## HNMe2 adsorbed on Si(111), with one OH on each top Si atom, coverage 0.87 per nm², intact
r2SCAN+rVV10 results
remark: an idealized termination
vacuum level shift on adsorption: -0.31 eV